amorphous In-Ga-Zn oxide (In:Ga:Zn = 4:1:1), In atom (with a share of the trapped electrons; neighbours O at 2.08, 2.18 and 2.32 Å; H at 2.19 Å; nearest metal In at 2.90 Å; 1.64 Å from the defect) at an O vacancy holding one H (charge -1; as H on metal; the missing O was bonded to 4 In; nearest metals In at 1.6 Å, In at 2.0 Å, In at 2.3 Å, In at 2.7 Å and In at 3.8 Å) by r2SCAN ΔSCF (remark: not checked against measurements; a learned potential made the glass; it may ionize in a larger cell; metals trap two of the electrons, and in HSE06 such forms are almost never as stable as charge +1; without the cell's charged background, about 0.2 eV higher per unit of positive charge) → indium 3d core-level binding energy minus its mean value in the film without defects -0.19 eV
a-InGaZnO (In:Ga:Zn = 3:2:1), In atom (neighbours O at 2.13, 2.15, 2.16, 2.20 and 2.22 Å; H at 1.88 Å; nearest metal Ga at 3.08 Å; 1.88 Å from the defect) at an O vacancy holding two H (charge +2; as one H on metal and a hydroxyl; the missing O was bonded to 2 In and 1 Ga; nearest metals In at 2.0 Å, In at 2.1 Å, Ga at 2.8 Å, Ga at 3.0 Å and Ga at 3.4 Å) by LAK ΔSCF on r2SCAN geometries (remark: not checked against measurements; a learned potential made the glass; without the cell's charged background, about 0.2 eV higher per unit of positive charge) → indium 3d core-level binding energy minus its mean value in the film without defects -0.14 eV
a-InZnO (In:Zn = 2:1), nearest metal to an H on metal at an O vacancy holding two H (charge +2) by HSE06 ΔSCF on r2SCAN geometries (remark: not checked against measurements; a learned potential made the glass; without the cell's charged background, about 0.2 eV higher per unit of positive charge; some sites include a lasting rearrangement of the glass) → In 3d core-level shift (CLS) averaged over 6 In sites and referenced to the mean In binding energy in the defect-free film -0.04 eV, ΔEB(In 3d) relative to the In average in the defect-free film (minimum of 6 In sites) -0.36 eV, ΔBE(In 3d) relative to the In mean in the defect-free film (max of 6 In sites) 0.29 eV
amorphous In2O3, In atom (neighbours O at 2.08, 2.19, 2.20, 2.24 and 2.29 Å; H at 1.90 Å; nearest metal In at 3.18 Å; 1.9 Å from the defect) at interstitial H (charge -1; as H on metal; nearest metals In at 1.9 Å, In at 2.0 Å, In at 2.9 Å, In at 3.3 Å and In at 3.4 Å) by HSE06 ΔSCF on r2SCAN geometries (remark: not checked against measurements; a learned potential made the glass; the structure isn't a minimum in HSE06; usually not the lowest form at this charge; without the cell's charged background, about 0.2 eV higher per unit of positive charge) → indium 3d core-level binding energy minus its mean value in the film without defects -0.24 eV